Computed values

## FeCo2Be3Si2 (P4/mmm)
DFT (r2SCAN) results
magnetic moment: 0.0 μB per atom